r²SCAN predicts that the (11-28) twin boundary in WC-type TaN (remark: not checked against measurements) has an ideal work of separation of 4.40 J/m2.
PBEsol predicts that the band of the symmetric C-H stretch of CH3 bonded to Si (2 modes per cell) at the reacting site after the step SiMe3(NMe2) → SiMe3* + NMe2* on bare AlN(10-10) (in-plane cell area of 0.9 nm²) (remark: the product may have lower forms) has an intensity-weighted centroid of the harmonic frequencies of 2938 cm⁻¹.
r2SCAN+rVV10 gives RuO4 adsorbed on hydroxylated monoclinic HfO2(-111), with 2.3 terminal OH, 2.3 bridging OH and 2.3 H2O per nm² (coverage 0.76 per nm², intact) (remark: a bond of the surface opens) a net charge of the adsorbed species by Bader partitioning of -0.33 e and a ΔE_vac on adsorption of 0.21 eV.
RPBE-D3//r2SCAN+rVV10 predicts that aniline adsorbed on Ge(100)-(2×1), with one H on each dimer atom (undissociated, 0.78 molecules/nm²) (remark: not checked against measurements) has an adsorbate binding energy E_b (more negative = stronger binding) of -0.39 eV.
rev-vdW-DF2 predicts that CHCHCHCHC adsorbed on Ru(10-15) has a net charge of the adsorbed species by Bader analysis of -1.15 e, an adsorbate-induced work function change, one adsorbate per 1.35 nm² of -0.38 eV and a highest unscaled harmonic adsorbate frequency ω_max of 3059 cm⁻¹.
RPBE//rev-vdW-DF2 predicts that CH3C(O)CHC(CH2)O adsorbed on the Al/Ir termination of IrAl(110) (remark: the same calculation in rev-vdW-DF2 missed its lab check) has an energy of formation from CH4(g), H2O(g) and H2(g) of 6.44 eV.
HSE06 on r2SCAN geometries gives Si3Ge (space group P-4m2) in which Al replaces 6.25% of the Ge atoms (7.5×10²⁰ cm⁻³) (ordered alloy phase, periodic dopants in the neutral charge state, undoped r2SCAN lattice vectors, spin-orbit effects omitted) (remark: this method missed its lab check) a hole optical effective mass of 0.348 mₑ and an intraband plasma frequency of 1.73 eV.
r2SCAN+rVV10//rev-vdW-DF2 predicts that the elementary step *Ti(NH3)Br2 → *Ti(HBr)(NH2)Br on the N/Ti-terminated (100) surface of TiN (remark: this method puts whole depositions too far uphill) has a ΔE_rxn (species adsorbed separately) of 1.50 eV.
optB88-vdW//rev-vdW-DF2 gives SiFI3 adsorbed on the Ni/Si termination of NiSi(111) (remark: the same calculation in rev-vdW-DF2 missed its lab check) an adsorption energy ΔE_ads (exothermic negative) of -0.83 eV and a formation energy ΔE_f with respect to gaseous HF, SiH4, HI and H2 of -4.11 eV.
ωB97M-V//r2SCAN+rVV10 with a CCSD(T) cluster correction predicts that the reaction GeH4(g) + H* → GeH3* + H2(g) (exchange with a surface group; the molecule's Ge atom gives one of its own H atoms to the leaving group, and takes the surface's) at a surface Ge atom next to Ge on Si(001)-(2×1)-H surface (A = 2.36 nm² per surface cell) (remark: not checked against measurements) has an E_ads before reaction (negative = bound) of -0.25 eV, a reaction energy ΔE, separated reactants → separated products of -0.44 eV, a reaction energy excluding product desorption (separated reactants to adsorbed products) of -0.48 eV and an E_des of the gaseous product of 0.04 eV.
r2SCAN+rVV10 predicts that a free-standing (111) film of 5 cation layers cut from polar orthorhombic (Pca21) ZrO2 (polar axis c, with 1 × (O replaced by N on the positive face and O replaced by F on the negative face) per 46 Å² cell) (remark: not checked against measurements) has a surface excess stress parallel to the cell edge of length 7.17 Å (positive values indicate tension) of 3.57 N/m, an in-plane surface stress normal to the 7.17 Å lattice vector (positive = tensile) of 3.07 N/m and an absolute in-plane shear surface stress parallel to the 7.17 Å cell edge of 0.25 N/m.
optB88-vdW//r2SCAN+rVV10 gives the reaction O-[C3H9Si]* + AlCl3 → O-AlCl2* + [C3H9Si]Cl at a full inhibitor layer of (dimethylamino)trimethylsilane (bound by SiMe3(NMe2) + H* → SiC3H9* + C2H7N; 0.7 per nm²) on methylated amorphous SiO2 (a model of SiOCH), with 2.8 Si-CH3 and 1.4 OH per nm² (1.45 nm² cell) (remark: not checked against measurements; one patch of a glass that a learned potential made; the slab may have a lower form) an apparent activation energy relative to the separated reactants of 0.03 eV, an energy barrier with respect to the adsorbed state of 1.23 eV, a ΔE, separated reactants → adsorbed products of -1.14 eV and an overall reaction energy, separated reactants to separated products of 0.08 eV.
ωB97M-V//ωB97X-D3(BJ) gives ion-pair production in the gas phase (e + WBr5 → WBr4⁺ + Br⁻ + e) (remark: not checked against measurements) a 0 K thermochemical limit for the reaction of 6.58 eV.
PBEsol + a Boltzmann size-effect model gives LuSi [Cmcm] (averaged over orientations, single crystal with fully diffuse surfaces) (remark: not checked against measurements; its bulk resistivity comes from a calculation that missed its lab check) a square-wire resistivity at 295 K and 5 nm linewidth of 90.2 μΩ cm, a square-wire resistivity at 295 K and 10 nm linewidth of 59.3 μΩ cm, a square-wire resistivity at 295 K and 20 nm linewidth of 43.8 μΩ cm and a square-wire resistivity at 295 K and 50 nm linewidth of 35.0 μΩ cm.
transition-state theory on r2SCAN+rVV10 predicts that the reaction Si-O + H2 → Si-H + H-O of one molecule with one Si-O bond in carbon-doped oxide (SiCOH) with one CH3 per Si (amorphous Si22C22O33H66 model) (for one representative 1.63 Å Si–O bond, attacked Si coordinated by 3 O and 1 C, leaving O by 2 Si, Si–O–Si angle 148°) (remark: not checked against measurements; the glass is a bond-switching model; no tunnelling or back reaction) has a log10 prefactor (s⁻¹, incl. ZPE term, 25 °C) of 10.9, a log10 of the first-order rate constant in s⁻¹ at 400 °C for a molecule adjacent to the bond of -9.2, a lg r at 400 °C (reaction frequency r per bond in s⁻¹, gas uptake equilibrated at 1 bar) of -14.0, a log10 prefactor (s⁻¹, incl. ZPE term, 400 °C) of 10.8, a log10 of the first-order rate constant in s⁻¹ at 900 °C for a molecule adjacent to the bond of -0.8 and a lg r at 900 °C (reaction frequency r per bond in s⁻¹, gas uptake equilibrated at 1 bar) of -5.2.
ωB97M-V//ωB97X-D3(BJ) predicts that the gas-phase dissociative ionization e⁻ + HfH2Cl2 → HfH2Cl + Cl⁺ + 2 e⁻ (remark: not checked against measurements) has a 0 K thermochemical limit for the reaction of 18.52 eV.